DFT results

crystal  symmetry  case  functional  result
GaB3As2Sb2  P3m1  at 12 GPa  PET-OMAD-S (machine-learned potential)  average volume per atom 16.1 A^3/atom
ordered Rb0.5Li0.5Au  P4/mmm  -  DFT-PBEsol  average volume per atom 21.7 A^3/atom
Hf2CaSr2O7  I4mm  at 3 gigapascals  DFT-PBE  direction-averaged hole mass m_h (harmonic mean) 1.374 m_0
Pt3Co3Fe2  Pmmm  -  MACE-MPA-0 (machine-learned potential)  lowest ω_opt(Γ) (< 0 if imaginary) 86.17 cm⁻¹